{"formula": "cubic V6NiGa", "sg": "Pm-3, No. 200", "xc": "DFT-r2SCAN", "C_abs/V of a small sphere in water (400–700 nm) [μm²/μm³]": 12, "C_abs/V of a small sphere in water (700–1350 nm) [μm²/μm³]": 2.7}
{"formula": "tetragonal ScCo2Al", "sg": "P4/mmm, No. 123", "xc": "DFT-r2SCAN", "mean imaginary part of the interband dielectric function from 800 to 2500 nm": 19}
{"formula": "K3AgMn2Br9", "sg": "P-3m1", "xc": "r²SCAN+U+rVV10", "nearest-neighbour bond length d(Mn–Br) [Å]": 2.58, "nearest-neighbour bond length d(Ag–Br) [Å]": 2.71, "nearest-neighbour bond length d(K–Br) [Å]": 3.70}
{"formula": "tetragonal Ca2Pt4AuSi3", "sg": "P-4m2, No. 115", "xc": "DFT-r2SCAN", "C_abs/V of a small sphere in water (400–700 nm) [μm²/μm³]": 25, "C_abs/V of a small sphere in water (700–1350 nm) [μm²/μm³]": 5.7}
{"formula": "monoclinic BaCdP4O12", "sg": "P21/c, No. 14", "xc": "DFT-r2SCAN", "effective mass of holes at 3° to the c-axis [m_0]": 48}
{"formula": "Ba2LaTeO6", "sg": "I4/m", "xc": "DFT-HSE06", "maximum absolute local magnetic moment on Te (atomic-sphere integration) [μ_B]": 0.15, "maximum absolute local magnetic moment on O (atomic-sphere integration) [μ_B]": 0.12}
{"formula": "Li6PS5I", "sg": "Cc", "xc": "DFT-r2SCAN", "second-order elastic constant C46 [GPa]": -1.2}
{"formula": "Ca2NiPdSn4", "sg": "Amm2", "xc": "DFT-r2SCAN", "incompressibility [GPa]": 65}